First-principles data

compound & case & method & remark & dissociation energy at 0 K [eV] \\
\hline
the gas-phase dissociation TiCp(OH)3⁺ → TiCp(OH)2 + OH⁺ & - & ωB97M-V//ωB97X-D3(BJ) & not checked against measurements & 8.52 \\
gas-phase dissociation SiH(NMe2)3⁺ → Si(NMe2)3⁺ + H & - & ωB97M-V//ωB97X-D3(BJ) & not checked against measurements & 1.41 \\
breakup of the free negative ion B$_{2}$Cl$_{4}$⁻ into BCl$_{2}$BCl and Cl⁻ fragments & parent molecule: diboron tetrachloride & ωB97M-V//ωB97X-D3(BJ) & not checked against measurements & 2.97 \\
Br atom loss from gas-phase SiFClBr⁻ to give SiFCl⁻ & - & ωB97M-V//ωB97X-D3(BJ) & not checked against measurements & 4.17 \\
gas-phase dissociation SiH2Me2⁺ → SiHMe2 + H⁺ & - & ωB97M-V//ωB97X-D3(BJ) & not checked against measurements & 7.48 \\
O atom loss from gas-phase IrO$_{4}$⁻ to give IrO$_{3}$⁻ & - & ωB97M-V//ωB97X-D3(BJ) & not checked against measurements; unsure, as CCSD(T) disagrees & 2.30 \\
the gas-phase dissociation Sr(C5Me5)2⁺ → Sr(C5Me5) + C5Me5⁺ & - & ωB97M-V//ωB97X-D3(BJ) & not checked against measurements & 3.92 \\
gas-phase dissociation 4-MeOC6H4NH2⁻ (in loosely held pieces) → C6H6NO⁻ (SMILES Nc1ccc([O])cc1) + CH3 & parent molecule: 4-methoxyaniline & ωB97M-V//ωB97X-D3(BJ) & not checked against measurements; the ion is at best metastable & 0.16 \\